Computed values

* CH on Rh(211): RPBE//rev-vdW-DF2 (remark: the same calculation in rev-vdW-DF2 missed its lab check) formation energy (reference species: CH4(g), H2(g)) 1.03 eV
* CH3NHCH adsorbed on Si-terminated MnP-type RhSi(011) (axes b < a < c): r2SCAN+rVV10//rev-vdW-DF2 (remark: the same calculation in rev-vdW-DF2 missed its lab check) formation energy w.r.t. CH4(g) + NH3(g) + H2(g) 1.99 eV
* atomic H on Cp-precovered Ru(0001) (1.3 Cp/nm²), in-plane cell area 1.59 nm²: rev-vdW-DF2 (remark: this method missed its lab check on clean surfaces) formation energy relative to H2(g) -0.61 eV
* SiCl_ad on the Si termination of tetragonal MoSi2(112) already bearing O adatoms at an areal density of 12.1 nm⁻², in-plane cell area 1.24 nm²: r2SCAN+rVV10//rev-vdW-DF2 (remark: the same calculation in rev-vdW-DF2 missed its lab check on clean surfaces; the surface itself rearranges; the layer rearranges into a lower form than its reference; may include a further rebuilding of the surface) formation energy w.r.t. SiH4(g) + HCl(g) + H2(g) -0.22 eV, E_ads − E_ads(clean surface), positive if weaker 0.91 eV
* Ir(C2H4) adsorbed on Ir(111) precovered with 3.9 CO per nm², 1.03 nm² cell: optB88-vdW//rev-vdW-DF2 (remark: the same calculation in rev-vdW-DF2 missed its lab check on clean surfaces) E_form (ref. Ir(s), CH4(g), H2(g)) 2.22 eV, E_ads − E_ads(clean surface), positive if weaker 0.19 eV
* SiH3SiH2 adsorbate on NiSi2(111), Si-terminated: RPBE//rev-vdW-DF2 (remark: the same calculation in rev-vdW-DF2 missed its lab check) formation energy (reference species: SiH4(g), H2(g)) -0.15 eV
* cyclic C(CH2CH3)(O)CHCHCHCHCH adsorbed on the Mo(321) surface: RPBE//rev-vdW-DF2 (remark: the same calculation in rev-vdW-DF2 missed its lab check) formation energy w.r.t. CH4(g) + H2O(g) + H2(g) 7.71 eV
* interstitial O2 in amorphous In-Zn-O (In:Zn = 2:1), at a site beside a void where it rests at charge 0 as a triplet O2 molecule, with O bonded to Zn at 2.33 Å, and O bonded to Zn at 2.35 Å, Fermi level at the conduction band minimum, against O2 gas: HISS (remark: a learned potential made the glass; not checked against measurements, and a related check on crystals missed; without dispersion; one site in one model) E_f (q = 0) 1.25 eV
* SiCH3* on mixed Ru/Si-terminated RuSi(110) (CsCl structure): optB88-vdW//rev-vdW-DF2 (remark: the same calculation in rev-vdW-DF2 missed its lab check) formation energy w.r.t. CH4(g) + SiH4(g) + H2(g) -0.30 eV
* SiI3 adsorbed on Co/Si-terminated CoSi(100) precovered with 7.7 O per nm², 1.17 nm² cell: rev-vdW-DF2 (remark: this method missed its lab check on clean surfaces; the surface itself rearranges; the layer rearranges into a lower form than its reference; the layer has a lower arrangement that the search missed) formation energy w.r.t. HI(g) + SiH4(g) + H2(g) -4.33 eV
* Cl at an interstitial site in amorphous In-Ga-Zn oxide (In:Ga:Zn = 5:1:3 at. ratio), at a site where it rests at charge -1 as a chloride ion, with Cl bonded to Zn at 2.49 Å, Zn at 2.72 Å, In at 2.74 Å, Fermi level at the conduction band minimum, against ½Cl2: HISS (remark: a learned potential made the glass; not checked against measurements; one site in one model) E_f (q = -1) -0.65 eV
* N on O's site in amorphous In-Ga-Zn oxide (In:Ga:Zn = 1:1:2), mean over sites, Fermi level at the conduction band minimum, against ½N2 and ½O2: HSE06 (remark: a learned potential made the glass; not checked against measurements, and a related check on crystals missed; a single hole may be bound too weakly) E_f (q = 0) 4.67 eV
* SiN(C(CH3)(NCH(CH3)2))(CH(CH3)2) adsorbed on Ni-terminated δ-Ni2Si(100) (axes b < a < c): RPBE//rev-vdW-DF2 (remark: the same calculation in rev-vdW-DF2 missed its lab check; the surface itself rearranges) ΔEf [CH4(g)/NH3(g)/SiH4(g)/H2(g) reference] 7.30 eV
* oxygen vacancy (V_O) close to the interface between amorphous HfO2 and amorphous InGa3Zn2O8, d = 0.7 Å from interface 1 into a-InGa3Zn2O8, first shell 1 Ga / 1 Hf / 1 Zn, EF = EV (a-InGa3Zn2O8), μ ref. O2 molecule: r²SCAN (remark: one site in one model; a nearby site is lower; a lower state of another sort isn't counted; not converged with the cell's size; a lower structure may be missing; not checked against measurements) E_f (q = +2) -0.85 eV
* peroxide center from intrinsic hole trapping (q = +2) in low-density amorphous InGaZnO4 at 4.75 g/cc, on atoms within a few Å of an O site at the VBM, initially bonded to Zn (1.91 Å), Zn (1.98 Å) and In (2.06 Å), EF at the CBM, relative to the defect-free film: HISS (remark: a learned potential made the glass; not checked against measurements, and a related check on crystals missed; one site in one model) E_f (q = +2) 4.76 eV
* Ta(HCl)NCl/ε-TaN(10-11) (N-terminated surface): rev-vdW-DF2 (remark: this method missed its lab check; some starts fell apart, so it may be short-lived) formation energy w.r.t. Ta(s) + HCl(g) + NH3(g) + H2(g) -3.35 eV